Simulation summary

crystal & theory & remark & migration barrier of the pair of substitutional Ni and a vacancy on Rh sites [eV] \\
\hline
Ni lattice diffusion in face-centred cubic Rh & PBEsol & the same calculation in r2SCAN missed its lab check & 1.74 \\